compound & space group & case & method & E$_{f}$ [eV] \\
\hline
CrNi3Te4 & P-43m & neutral Ni-on-Cr antisite, 32-atom cell, from the pure elements & DFT (PBEsol) & 0.0 \\